Calculated properties

N vacancy near the Si3N4/Al0.25Ga0.75N interface, polar faces of Al0.25Ga0.75N, a-Si3N4/Al0.25Ga0.75N(000-1) N-face, interface 2, 2.3 Å into the a-Si3N4, site bonded to 3 Si / HSE06 (remark: one site in one model; one charge is only metastable; the defect moves or rebonds away from this site; not converged with the cell's size; this method missed its lab check) / Fermi level position above the Al0.25Ga0.75N VBM where the stable charge state changes between -1 and -2 5.51 eV / E_C − E_t (-1/-2, Al0.25Ga0.75N) -1.79 eV / ε(-1/-2) − E_VBM, a-Si3N4 4.92 eV / CTL (-1/-2) depth below the a-Si3N4 CBM -0.48 eV / Fermi level position above the Al0.25Ga0.75N VBM where the stable charge state changes between -1 and -3 4.78 eV / E_C − E_t (-1/-3, Al0.25Ga0.75N) -1.06 eV